| Compound | Symmetry | Case | Method | Remark | Result |
|---|---|---|---|---|---|
| amorphous Si$_{3}$N$_{4}$ with surface densities of 4.3 NH$_{2}$ and 4.3 NH per nm² | - | reaction [C4H10N]H* + Hf(NMe2)4 → [C4H10N]Hf(NMe2)3* + HNMe2 (Hf(NMe2)4 = tetrakis(dimethylamido)hafnium) at a full inhibitor layer of butylamine (bound by BuNH2 → C4H11N*; 1.7 per nm²), less one molecule per cell,, surface cell area 1.16 nm², p = 10 Pa | transition-state theory on optB88-vdW//r2SCAN+rVV10 | not checked against measurements; its edge-sharing tetrahedra may be unusually reactive; one patch of a glass that a learned potential made; the slab has a lower form; with estimated vibrations | decadic logarithm of the rate coefficient in s⁻¹ for reaction out of the adsorbed state at 250 °C 5.4 |
| dried non-crystalline SiO$_{2}$ with strained, surface-exposed Si and free OH at an areal density of 1.4 nm⁻² | - | W atom (in F5W; bonded to 5 F, and to O of the surface) of reacted WF6 (split into F5W (on O) and F (on Si)), coverage 0.69 × 10¹⁴ cm⁻² | PBEsol ΔSCF on r2SCAN+rVV10 geometries | its lab check passed, but had no case like this; one small patch, and a learned potential made the glass; the surface is metastable, as it has a lower form; its calibration, in a metal, may not carry over; other products may be lower; less sure, as electrons probably drifted into a level that the hole pulls down; functionals disagree widely; less sure for a transition metal in a compound | W 4f7/2 binding energy (referenced to the vacuum level of the adsorbate-free surface, calibrated to one measured line) 43.26 eV |
| bare a-InGaZnO$_{4}$ | - | In atom (bonded to 2 C and N, and to O of the surface) of intact adsorbed (3-dimethylaminopropyl)dimethylindium, coverage 0.86 × 10¹⁴ cm⁻² | r2SCAN ΔSCF on r2SCAN+rVV10 geometries | its lab check passed, but had no case like this; one small patch, and a learned potential made the glass; partly dissociated, with a bond stretched by over 18%; at best metastable, as a reacted form is lower | ΔBE(In 3d5/2) vs. the substrate peak 0.42 eV; initial-state term of ΔE$_{B}$(In 3d5/2) relative to the substrate line 0.33 eV; relaxation contribution to the In 3d5/2 chemical shift with respect to the substrate peak 0.09 eV |
| amorphous phase of In-Ga-Zn-O with 10:1:1 cation stoichiometry | - | O atom (neighbours In at 2.07 Å (which has 5 O), In at 2.14 Å (6 O), In at 2.15 Å (5 O), In at 2.19 Å (6 O)), pristine, quenched model 1, 1 eV broadening, energies calibrated against the measured ZnO peak | r2SCAN with half a core hole | such values missed their lab check; a learned potential made the glass | onset energy of the oxygen K-edge NEXAFS spectrum at the 0.25 Mb level 531.68 eV; centroid energy of the O K-edge absorption spectrum between 528 and 548 eV 539.04 eV; 1st peak energy in O K-XANES (of 4 peaks) 533.6 eV; O K-edge XAS peak position (peak 2 of 4) 535.6 eV; position of the 3rd of 4 oxygen K-edge X-ray absorption peaks 537.9 eV; 4th peak energy in O K-XANES (of 4 peaks) 540.6 eV |
| α-Al$_{2}$O$_{3}$ | R$\bar{3}$c | pair made of a hydrogen interstitial defect and a silicon dopant on an aluminum site (H$_{\mathrm{i}}$–Si$_{\mathrm{Al}}$), charge -1, spin 1/2, about C3 symmetry, nucleus: O with 3 Al at 1.78 to 1.88 Å, 2.6 Å from the atom with the most spin, mean of 3 alike | HSE06 | - | p-projected spin magnetization within the atom's PAW sphere 0.031 electrons |
| Si(CH$_{3}$)$_{2}$(OH)(a) → Si(CH$_{3}$)$_{2}$(a) + OH(a) on the molybdenum (110) surface | - | - | rev-vdW-DF2 | this method missed its lab check | forward activation barrier from the adsorbed reactant 0.49 eV |
| 4H-SiC | P6$_{3}$mc | zinc interstitial defect (Zn$_{\mathrm{i}}$), polytype 4H, defect charge +2, defect conc. 1E20/cm3, temp. 300 K, RTA, excl. free-carrier scattering | PBEsol (partly with r2SCAN force constants) + T-matrix and Boltzmann transport | the same calculation in r2SCAN missed its lab check on dopants that give free carriers; the defect's scattering is probably a little low | ν at 50% cumulative κ$_{L}$ 2.5 THz; phonon mean free path ℓ at which the normalised accumulated κ is 50% 1600 nm |
| Pca2₁ ZrO$_{2}$:N (3.12% anion-site substitution, 1.56% of O sites vacant for charge compensation) | - | (001) epilayer, biaxial strain ε$_{∥}$ = -2%, cell contents Zr$_{32}$O$_{61}$N$_{2}$ | r2SCAN+rVV10 | - | density 6.147 g cm⁻³; effective polar phonon wavenumber 325 cm-1 |
| Y substituting for Al paired with O substituting for N at the 180° domain wall on (10$\bar{1}$0) in wurtzite AlN | - | zigzag inversion domain boundary (IDB*), charge state q = +1, defect at fractional coordinates (0.333, 0.667, 0) and (-0.333, 0.333, 0) of the non-polar parent cell, one defect per 93 Å² of wall, planar wall motion | LDA on r2SCAN+rVV10 geometries | not checked against measurements; uncorrected for its images' field, which can attract the wall | largest overall uphill energy for the domain wall to get past the defect, easier of the two directions 3.193 eV; overall activation energy for the domain wall to cross the defect, harder direction 3.225 eV |
| Cd solute atom at the [001] symmetric tilt Σ5 (210) grain boundary in face-centred cubic Al | - | one impurity atom per 0.89 nm² | PBEsol | the same calculation in r2SCAN missed its lab check | minimum segregation energy over all sites, relative to a substitutional site in bulk Al (negative if bound) -0.38 eV |
| reaction SiH2N(CH3)2* → N(CH3)2* + SiH2* on Si/Ti-terminated C54-TiSi2(131) (axes a < b < c) | - | - | r2SCAN+rVV10//rev-vdW-DF2 | not checked against measurements | reaction energy at infinite separation of the adsorbed species 0.09 eV |
| a single Al adatom at an A step (with a square microfacet) of Ru(0001) | - | - | transition-state theory on r2SCAN+rVV10 with PBEsol's prefactor | this method missed its lab check on barriers; the slab's magnetism may be an artefact; the prefactor is assumed, and may be tenfold off | step-down rate per path via exchange with a step-edge atom at 25 °C 7400 s⁻¹; step-down rate per path via exchange with a step-edge atom at 100 °C 410000 s⁻¹; step-down rate per path via exchange with a step-edge atom at 250 °C 4.1e+07 s⁻¹; step-down rate per path via exchange with a step-edge atom at 400 °C 5.2e+08 s⁻¹ |
| N dangling bond (backed by two Si) with added F near the interface of nitrided SiO2 on Si(001) | - | 2.0 angstroms inside the SiO$_{2}$ (amorphous) from interface 2 | r2SCAN | one site in one model; shallow levels aren't counted; a lower structure may be missing | charge state stable for all Fermi levels in the Si band gap 0.00 e |
| amorphous phase of In-Ga-Zn-O with 4:1:1 cation stoichiometry | - | In atom (bonded to 5 O and 1 H; to 5 O without the defect; 1.95 Å from the defect) at an O vacancy holding one H (charge -1; as H on metal; the missing O was bonded to 3 In and 1 Zn; nearest metals Ga at 1.7 Å, In at 1.7 Å, In at 2.5 Å, In at 2.9 Å and Zn at 3.2 Å) | r2SCAN | such values missed their lab check, which had only other elements; a learned potential made the glass; metals trap two of the electrons, and in HSE06 such forms are almost never as stable as charge +1 | indium-115 quadrupolar coupling C_Q 193 MHz; electric field gradient asymmetry parameter 0.69 |
| the third transition state in the aqueous cleavage of the Si-Si bond of SiF-Si at a corner of a ten-atom cage cut from silicon and capped with H, as on a (111) face (a cluster model of silicon) by HF2⁻ | - | 3 further explicit waters, etchant at 1 mol/L, associative path; at this point: 2 H transfers | B3LYP-D4/C-PCM | - | interatomic distance r(Si-Si) for the bond to the departing group 3.868 angstrom; imaginary frequency (absolute value) 913 cm-1 |
| the (101) twin boundary in monoclinic ZrO2 | - | - | r2SCAN | a lower structure may exist | radius of the largest empty sphere, measured to the nearest atom center 2.11 angstrom |